{"compound": "PtPdGeSi", "space_group": "Pmn21", "system": "neutral Pt-on-Ge antisite, 32-atom cell, from the pure elements", "method": "PBE", "remark": "doubtful: it includes the strain energy of another functional's geometry", "formation enthalpy [eV]": 0.36}